DFT results

transition state of the gas-phase reaction HfCpCl3 + cyclo[OSiH2OSiH2OSiH2] → Hf(OSiH2OSiH2OSiH2(cyclo[CHCHCHCHCH]))Cl3, singlet path; second reactant: a molecular model of a siloxane ring of three Si; surface modeled: silica
functional: ωB97X-D3(BJ)
d(Si–C) of the forming bond: 2.25 Å
forming-bond Si-C Mayer BO: 0.50